formula  space group  system  functional  result
M-terbium orthotantalate  -  cobalt-on-tantalum substitution (Co$_{\mathrm{Ta}}$)  r2SCAN with HSE06 band edges  number of unpaired electrons in the +3 charge state 5; number of unpaired electrons in the +1 charge state 3; number of unpaired electrons in the -1 charge state 5; number of unpaired electrons in the -2 charge state 4; number of unpaired electrons in the -3 charge state 3
Ge(TeO$_3$)$_2$  No. 14  tellurium vacancy (V$_{\mathrm{Te}}$)  r2SCAN with HSE06 band edges  number of unpaired electrons in the +1 charge state 1; number of unpaired electrons in the 0 charge state 2; number of unpaired electrons in the -1 charge state 1; number of unpaired electrons in the -2 charge state 0.00; number of unpaired electrons in the -3 charge state 1; number of unpaired electrons in the -4 charge state 0.00